{"formula": "freestanding (011)-oriented HfO₂ thin film 8 cation layers thick, cut from the ferroelectric orthorhombic Pca2_1 phase", "case": "polar axis [001], adsorbed species: NH₂⁻ (positive face) and H⁺ (negative face), 1 each per 37 Å²", "xc": "r2SCAN+rVV10", "remark": "not checked against measurements", "effective coordination number in cation layer 1, counted from the positively polarized surface": 5.6, "effective coordination number in cation layer 2, counted from the positively polarized surface": 6.5, "effective coordination number in cation layer 3, counted from the positively polarized surface": 6.8, "effective coordination number in cation layer 4, counted from the positively polarized surface": 6.7, "effective coordination number in cation layer 5, counted from the positively polarized surface": 6.8, "effective coordination number in cation layer 6, counted from the positively polarized surface": 6.7}
{"formula": "t-Hf₀.₅Zr₀.₅O₂ (112) slab in vacuum (P42/nmc, 8 cation layers)", "case": "Miller indices referred to a 3.6 × 3.6 × 5.2 Å cell, alternating Hf and Zr planes, 2 O each replaced by 2 F per surface per 37 Å² cell", "xc": "r2SCAN+rVV10", "remark": "not checked against measurements", "ECN of cation layer 1 from each surface, averaged over the two sides": 5.3, "ECN of cation layer 2 from each surface, averaged over the two sides": 6.5, "ECN of cation layer 3 from each surface, averaged over the two sides": 6.0, "ECN of cation layer 4 from each surface, averaged over the two sides": 6.2}